First-principles data

When MgZrO3 (space group R-3) is calculated with r2SCAN meta-GGA, the density is 4.680 g/cm³, the mean distance to the nearest neighbour is 2.040 Å, the lattice constant a is 5.335 Å, the lattice constant c is 14.12 Å and the mean distance from the Zr site to its 6 nearest neighbours is 2.118 Å.
When PtLi2In (space group P4/mmm) is calculated with DFT (PBEsol), the density is 8.636 g/cm³, the mean distance to the nearest neighbour is 2.760 Å, the lattice constant a is 3.903 Å, the lattice constant c is 4.087 Å and the mean distance from the Li site to its 12 nearest neighbours is 2.804 Å.
When Hg3BiClI2 (space group Pm) is calculated with r2SCAN meta-GGA, the density is 6.893 g/cm³, the mean distance to the nearest neighbour is 2.761 Å, the lattice constant a is 7.074 Å, the lattice constant b is 5.007 Å, the lattice constant c is 7.614 Å and the β of the conventional cell is 100.7 °.
When HfZr2N3 (space group P-6m2) is calculated with r2SCAN meta-GGA, the density is 9.363 g/cm³, the mean distance to the nearest neighbour is 2.279 Å, the lattice constant a is 3.171 Å, the lattice constant c is 16.41 Å and the mean distance from the Zr site to its 6 nearest neighbours is 2.293 Å.
When In2GaNAs2 (space group P3m1) is calculated with r2SCAN meta-GGA, the density is 5.845 g/cm³, the mean distance to the nearest neighbour is 2.293 Å, the lattice constant a is 3.944 Å, the lattice constant c is 9.770 Å and the mean distance from the Ga site to its first shell of neighbours is 1.941 Å.
When PbCrF6 (space group R-3) is calculated with DFT (PBEsol), the density is 5.051 g/cm³, the mean distance to the nearest neighbour is 1.905 Å, the lattice constant c is 14.74 Å and the mean distance from the Pb site to its 6 nearest neighbours is 2.447 Å.
We ran r2SCAN meta-GGA on Ti3AuN (space group Pm-3m) (+2% (001) biaxial strain) and found that its density is 8.255 g/cm³, its mean distance to the nearest neighbour is 2.232 Å, its shortest distance from N to its first shell of neighbours is 2.023 Å, its longest distance from N to its first shell of neighbours is 2.099 Å and its strain normal to the (001) plane is -1.725 %.
When LiAgIn2Se2S2 (space group C2) is calculated with HSE06 hybrid DFT, the density is 4.616 g/cm³, the mean distance to the nearest neighbour is 2.508 Å, the lattice constant a is 8.401 Å, the lattice constant b is 11.53 Å, the lattice constant c is 5.880 Å and the β of the conventional cell is 134.3 °.